Simulation summary

| compound | space group | functional | E_f [eV atom⁻¹] |
|---|---|---|---|
| orthorhombic HgCd2F6 | Immm | LDA | -2.08 |
| trigonal Sn2ZrMg3O9 | P-3m1 | SevenNet-l3i5 (machine-learned potential) | -1.90 |
| cubic perovskite CuCsCl3 | - | PBE+D3 | -1.23 |
| orthorhombic GaFeVLi2 | Cmce | GGA-PBE | 0.17 |